Crystal & System & Method & Remark & Minimum segregation energy over all sites, relative to a substitutional site in bulk Cu (negative if bound) [eV] \\
\hline
Ta impurity at the Σ5 (310)[001] symmetric tilt grain boundary in face-centered cubic Cu & areal solute density 1/0.81 nm⁻² & r2SCAN & this method missed its lab check & -1.10 \\